amorphous Si3N4 with surface densities of 4.3 NH2 and 4.3 NH per nm², reaction Si(OH)(OtBu)3 → C12H27O4Si* + H* (by O-H scission, opening one of the surface's Si-N bonds; Si(OH)(OtBu)3 = tris(tert-butoxy)(hydroxy)silane), A = 1.16 nm² per cell
functional: rev-vdW-DF2//r2SCAN+rVV10
remark: not checked against measurements; its edge-sharing tetrahedra may be unusually reactive; one patch of a glass that a learned potential made; the slab has a lower form
energy change from isolated reactants to adsorbed products, surface annealed: -1.64 eV